Computed values

At the DFT (LDA) level, substitutional bismuth on the magnesium site (Bi<sub>Mg</sub>) in B1 MgO (1 in 16) (remark: doubtful: it includes the strain energy of another functional's geometry) shows a substitutional energy of 9.22 eV.